1. LaRh2In2B (P4/mmm): PET-OMat-S (machine-learned potential) volume 19.2 Å³ per atom
2. GaMn₃Hf₂ (No. 166): PBEsol N(E) within ~0.2 eV of E_F 0.964 states/eV per atom, modulus of rigidity (Hill average) 85.61 GPa, Young's modulus (Voigt–Reuss–Hill average) 224.7 GPa, C11 320.8 GPa, C12 165.0 GPa, C13 128.7 GPa